Computed values

r²SCAN gives TiNi4Zn3 (Pmma) a G-modulus of 66 GPa and a modulus of elasticity of 175 GPa.
GGA-PBEsol predicts that La4Ni2InB6 (R-3m) has a G-modulus of 72 GPa and a modulus of elasticity of 171 GPa.
r²SCAN+rVV10 gives CaSb2Te4 (R-3m) a G-modulus of 20 GPa and a modulus of elasticity of 50 GPa.
r²SCAN+rVV10 predicts that BiScTe2 (R-3m) has a G-modulus of 12 GPa and a modulus of elasticity of 33 GPa.
r²SCAN+rVV10 gives NaNd(CO3)2 (Pmc21) a G-modulus of 38 GPa and a modulus of elasticity of 100 GPa.
r²SCAN+U predicts that Ca2MoO4 (Pbca) has a G-modulus of 58 GPa and a modulus of elasticity of 154 GPa.
r²SCAN gives Lu2UO6 (Immm) a G-modulus of 79 GPa and a modulus of elasticity of 210 GPa.
r²SCAN predicts that Sr2PtAs2 (C2/m) has a G-modulus of 31 GPa and a modulus of elasticity of 80 GPa.
r²SCAN gives Zn3TeS2 (Cc) a G-modulus of 32 GPa and a modulus of elasticity of 82 GPa.
r²SCAN+rVV10 gives Sn2Te3 (R-3m) a G-modulus of 8 GPa and a modulus of elasticity of 23 GPa.
r²SCAN predicts that Ca3Ge9B36C (R3m) has a G-modulus of 145 GPa and a modulus of elasticity of 334 GPa.
r²SCAN+rVV10 gives MgSeO3 (Pnma) a G-modulus of 65 GPa and a modulus of elasticity of 160 GPa.
r²SCAN+U predicts that InCrF6 (R-3) has a G-modulus of 32 GPa and a modulus of elasticity of 70 GPa.
r²SCAN predicts that Ho4PtCu3 (Pm) has a G-modulus of 31 GPa and a modulus of elasticity of 82 GPa.
r²SCAN predicts that ZrReGe (P-62m) has a G-modulus of 122 GPa and a modulus of elasticity of 306 GPa.
r²SCAN gives Li2Ti3NbN6 (C2/m) a G-modulus of 172 GPa and a modulus of elasticity of 411 GPa.
r²SCAN+rVV10 predicts that Ba6Sb3O (Cmc21) has a G-modulus of 8 GPa and a modulus of elasticity of 21 GPa.
r²SCAN predicts that TiMo3Mn2B4 (Amm2) has a G-modulus of 185 GPa and a modulus of elasticity of 445 GPa.
r²SCAN+D4 predicts that TiSBr (Pmmn) has a G-modulus of 24 GPa and a modulus of elasticity of 55 GPa.
r²SCAN predicts that Ca5YO6 (C2/m) has a G-modulus of 85 GPa and a modulus of elasticity of 207 GPa.
r²SCAN+rVV10 gives In4SbS3 (I4/mmm) a G-modulus of 27 GPa and a modulus of elasticity of 71 GPa.
r²SCAN gives Sc4TaN5 (Immm) a G-modulus of 184 GPa and a modulus of elasticity of 440 GPa.
r²SCAN+rVV10 predicts that PtAu2Sn4 (C2/m) has a G-modulus of 33 GPa and a modulus of elasticity of 89 GPa.
r²SCAN predicts that CaV4O6 (Cmcm) has a G-modulus of 82 GPa and a modulus of elasticity of 213 GPa.